When ordered MoSe0.5Te1.5 (space group P21/m) is calculated with rev-vdW-DF2, the density of states within about 0.4 eV of the Fermi level is 0.364 states/eV per atom.
We ran r2SCAN on ScB5N6 (space group P3m1) (remark: doubtful: the average over energy may be far from the value at the Fermi level itself, and can even change the other way) and found that its density of states within about 0.4 eV of the Fermi level is 0.099 states/eV per atom.
We ran PBE on Al6CoRh3Ru2 (space group Pmmm) (-1% uniaxial strain along [001]) and found that its density of states within about 0.4 eV of the Fermi level is 0.331 states/eV per atom, its energy relative to the unstrained cell is 1.202 meV/atom and its uniaxial stress, positive in tension is -2.909 GPa.
When Al2W3Ti3C4 (space group P3m1) is calculated with TPSS, the density of states within about 0.4 eV of the Fermi level is 0.390 states/eV per atom.
When CuS (space group P63mc) is calculated with AM05, the density of states within about 0.4 eV of the Fermi level is 0.748 states/eV per atom.
We ran PBE+D3(BJ) on Mo2Ti2S3Se5 (space group P3m1) (on the lattice of W2Mo2S3Se5) and found that its density of states within about 0.4 eV of the Fermi level is 0.299 states/eV per atom.
We ran PBEsol on HfSi5C5Sn (space group P3m1) (remark: doubtful) and found that its density of states within about 0.4 eV of the Fermi level is 0.204 states/eV per atom.
When GaInNAs (space group Pm) (+1% biaxial strain in the (001) plane, other dimensions held) is calculated with PBE, the density of states within about 0.4 eV of the Fermi level is 0.115 states/eV per atom, the energy relative to the unstrained cell is 1.978 meV/atom and the mean in-plane stress, positive in tension is 1.678 GPa.